Eu5Zr3S12 (space group P-62m), 151Eu Mössbauer spectrum by DFT-r2SCAN => mean isomer shift against EuF3 -7.6 mm/s
h-boron nitride, C–vacancy defect pair (C$_\text{N}$–v$_\text{N}$) by DFT-HSE06 (remark: C_N–v_N(-1) is lower with its parts further apart) => net spin moment (charge -1) 1 μB
MgB2C2 (space group Cmce), interstitial B, in the growth that favours it most by r²SCAN with HSE06 band edges (remark: further charges may be stable) => formation energy with Fermi level in mid gap 3.28 eV
PdCu3Au3 (space group R-3), 197Au Mössbauer spectrum by DFT-r2SCAN => quadrupole splitting (Au) 0.23 mm/s, field gradient Vzz (Au) 1.96 ×10²¹ V/m², field gradient's asymmetry (Au) 0.82
ScVFe (space group Imma) by r²SCAN+SOC => orbital moments (spins along a, Fe) 0.048 μB, orbital moments (spins along c, Fe) 0.048 μB
R-3m BaSiF6(10-10) on I-42d SiO2(110) by r²SCAN+rVV10 => work of separation 0.79 J/m², interface dipole 0.44 eV
Ni6IrZn3 (space group P21/m), 193Ir Mössbauer spectrum by DFT-r2SCAN => quadrupole splitting (Ir) -0.62 mm/s, field gradient Vzz (Ir) -3.86 ×10²¹ V/m², field gradient's asymmetry (Ir) 0.45
monoclinic Ba$_2$BiO$_6$Ta, Pb-for-Bi substitution, in the growth limit that most favours this defect by r²SCAN with HSE06 band edges (remark: The perfect crystal gains by a distortion that a defect or a carrier set off in another calculation, so it is probably unstable at 0 K, and these numbers are for the undistorted form) => formation energy with Fermi level at valence band top (charge +1) -0.88 eV, formation energy with Fermi level at valence band top (charge 0) 0.53 eV, formation energy with Fermi level at valence band top (charge -1) 1.18 eV
Sn2Sb2Te5 (space group P-3m1), holes by r²SCAN+SOC (remark: The undoped crystal's own electrons and holes change the coefficient by 10 μV/K or more up to 10¹⁸ per cm³ at 300 K, up to 10¹⁹ at 600 K and up to 10²⁰ at 900 K, and the second set's often at heavier doping and lower temperature too. Those values hang on the gap, and on giving electrons and holes the same relaxation time. r2SCAN usually makes a gap too narrow. HSE06 gives these bands a gap of 0.15 eV) => Seebeck coefficient at 600 K (doping 1e+21 per cm³) 65 μV/K
terbium calcium oxyborate (Ca$_4$TbO(BO$_3$)$_3$) (space group Cm), at 300 kelvin by DFT-r2SCAN => four phonon percent of heat carrying phonons scattering 25, tunnelling percent of conductivity 35
CoF$_6$KNi (space group C2) by r²SCAN+U shifted to the HSE06 gap => onset of direct absorption at 1 per μm 3.11 eV, calculated onset above band gap 0.02 eV, onset of direct absorption at 10 per μm 3.30 eV, direct absorption at 589 nm 0.00 per μm, efficiency of an ideal solar cell 0.5 μm thick by direct absorption 2.7 %
Sb(0001) on BeO(10−10) (wurtzite structure) by r²SCAN+rVV10 => spacing 3.10 Å
Al$_2$Ti$_2$V$_3$ (space group C2/m) by r²SCAN+SOC => magnetic anisotropy constant 0.065 MJ/m³, magnetic anisotropy energy 0.015 meV per magnetic atom
germanium monosulfide (GeS) (space group P3m1) by r²SCAN+rVV10 => rms displacement at 298 K (Ge, c) 0.149 Å, rms displacement at 298 K (Ge, perpendicular to c) 0.123 Å, rms displacement at 298 K (S, c) 0.172 Å, rms displacement at 298 K (S, perpendicular to c) 0.106 Å
MgCdGe2As4 (space group I-4), V on Mg's site by DFT-HSE06 => transition level above valence band (+1/0) 0.49 eV, transition level below conduction band (+1/0) 0.62 eV
Cu(O2)F3 (space group P2/m) by r²SCAN+rVV10 shifted to the HSE06 gap => refractive index at 589 nm 1.32